First-principles data

1. tetragonal ZrAsTe (P4/nmm, No. 129), spin polarization neglected: r2SCAN+rVV10 density 6.78 g/cm³, cohesive energy 4.84 eV/atom, states at Fermi level 0.26 per eV per atom
2. triclinic VTi2TeSe4 (P-1, No. 2): r2SCAN+rVV10 density 5.57 g/cm³, energy above competing phases 23 meV/atom, cohesive energy 4.66 eV/atom, states at Fermi level 0.13 per eV per atom
3. BiNbO4 (Pnna): r2SCAN density 7.24 g/cm³, energy above competing phases -38 meV/atom, cohesive energy 5.65 eV/atom; vs experiment: BiNbO4 (phase not stated): density 7.297 g/cm³ (from XRD lattice parameters)
4. CuTiO2 (Pmma): r2SCAN+U density 5.04 g/cm³, energy above competing phases 111 meV/atom, states at Fermi level 0.11 per eV per atom
5. Mg3ScN3 (Pmma): r2SCAN density 2.98 g/cm³, energy above competing phases 145 meV/atom, cohesive energy 4.50 eV/atom
6. Cu3RuS8 (R-3): optB86b-vdW density 4.81 g/cm³, energy above competing phases -9 meV/atom, states at Fermi level 0.32 per eV per atom
7. orthorhombic Sn2NbLa (Amm2, No. 38): r2SCAN density 7.12 g/cm³, energy above competing phases 162 meV/atom, cohesive energy 4.67 eV/atom, states at Fermi level 0.65 per eV per atom
8. tetragonal Al8Ni7Mg15O15 (P4/mmm, No. 123): r2SCAN density 4.43 g/cm³, energy above competing phases 44 meV/atom, cohesive energy 5.04 eV/atom, states at Fermi level 0.11 per eV per atom
9. orthorhombic LaPO4 (Pnma, No. 62), spin polarization neglected: r2SCAN+rVV10 density 4.71 g/cm³, cohesive energy 6.50 eV/atom; vs experiment: LaPO4 (monazite, P21/c): density 5.08 g/cm³ (calculated from cell)
10. triclinic CdBr3Cl2 (P-1, No. 2): r2SCAN+rVV10 density 3.95 g/cm³, energy above competing phases 71 meV/atom, cohesive energy 2.04 eV/atom
11. tetragonal TiTl4O4 (I-4, No. 82): r2SCAN density 7.99 g/cm³, energy above competing phases 67 meV/atom, cohesive energy 4.25 eV/atom
12. tetragonal AlIn2N2 (P42/mmc, No. 131): r2SCAN density 5.19 g/cm³, energy above competing phases 350 meV/atom, cohesive energy 3.94 eV/atom, states at Fermi level 0.26 per eV per atom
13. orthorhombic Tc4Re5Ge (Amm2, No. 38): r2SCAN density 16.07 g/cm³, cohesive energy 6.68 eV/atom, states at Fermi level 0.60 per eV per atom
14. triclinic Li24Zr6O29 (P1, No. 1): r2SCAN+rVV10 density 3.52 g/cm³, energy above competing phases 37 meV/atom, cohesive energy 5.08 eV/atom
15. La2MgSnO6 (P21/c): r2SCAN density 6.61 g/cm³, energy above competing phases -13 meV/atom, cohesive energy 6.06 eV/atom
16. SiSb4 (R-3): r2SCAN+rVV10 density 5.97 g/cm³, energy above competing phases 82 meV/atom, cohesive energy 3.12 eV/atom, states at Fermi level 0.32 per eV per atom
17. hexagonal BiFe (P6/mmm, No. 191): r2SCAN+rVV10 density 10.29 g/cm³, energy above competing phases 375 meV/atom, cohesive energy 3.36 eV/atom, states at Fermi level 0.35 per eV per atom
18. monoclinic SnBiCl5 (P21/c, No. 14): r2SCAN+rVV10 density 4.19 g/cm³, energy above competing phases 37 meV/atom, cohesive energy 2.98 eV/atom
19. rhombohedral In2Zn3N4 (R-3m, No. 166): r2SCAN density 6.24 g/cm³, energy above competing phases 50 meV/atom, cohesive energy 3.16 eV/atom, states at Fermi level 0.03 per eV per atom
20. tetragonal ZrPdCoO6 (P42nm, No. 102): r2SCAN+U density 6.06 g/cm³, energy above competing phases 175 meV/atom
21. monoclinic Ga3MnO6 (C2/m, No. 12): r2SCAN+U density 5.79 g/cm³, energy above competing phases 73 meV/atom
22. orthorhombic VPbCsSe4 (P212121, No. 19): r2SCAN+rVV10 density 5.23 g/cm³, energy above competing phases 2 meV/atom, cohesive energy 3.73 eV/atom
23. orthorhombic AgLuSrTe3 (Cmcm, No. 63): r2SCAN+rVV10 density 6.99 g/cm³, energy above competing phases 18 meV/atom, cohesive energy 4.22 eV/atom
24. tetragonal NiTi4Si (P4/mcc, No. 124): r2SCAN density 5.05 g/cm³, energy above competing phases 32 meV/atom, cohesive energy 5.14 eV/atom, states at Fermi level 0.80 per eV per atom